{"compound": "La₆NbO₁₂(112̄0) surface", "space_group": "R3̄", "system": "d_slab = 10.2 Å", "method": "MACE-MPA-0 (machine-learned potential)", "surface energy per unit area [J m⁻²]": 0.9}
{"compound": "Sr₂Ag(101) surface", "space_group": "I4/mcm", "system": "d_slab = 15.8 Å", "method": "WC", "remark": "doubtful: it includes the strain energy of another functional's geometry", "surface energy per unit area [J m⁻²]": 0.4}